[OFR2] Ta₆Ni₃Pt in Amm2, orthorhombic (remark: doubtful: it includes the strain energy of another functional's geometry): Ta₃Ni₂–Ta₃Pt₂ mixing energy (I4/mmm endmembers as reference) = 0.954 meV/atom